Simulation summary

- pristine (-111) facet of m-HfO2, surface O atom (bonded to 2 Hf, and to Ti of the adsorbate; level with the adsorbate-free surface's top heavy atom; one of 2 alike) beside the adsorbed product of the step TiCl3* → TiCl2* + Cl* (earlier: TiCl4 dissociates at its bond to Cl), surface coverage 0.76 nm⁻²: r2SCAN+rVV10 (remark: the product may have lower forms) shortest O–Hf bond length 2.20 Å, largest bonded O–Hf distance 2.34 Å, d(O–Ti_ads) 1.80 Å